Simulation summary

formula & case & method & remark & passivation reaction energy (negative if exothermic) exchanging atoms with hcp Mg and hcp Hf (Fermi level at mid-gap of monoclinic HfO2) [eV] \\
\hline
O vacancy with Mg in place of Hf beside it near the interface of monoclinic HfO2(001) on amorphous SiO2 & located in the monoclinic-phase HfO2, 0.2 Å off interface #1 & DFT (r2SCAN) & one site in one model; the defect moves or rebonds away from this site; a nearby site is lower; a lower state of another sort isn't counted; not checked against measurements & 4.51 \\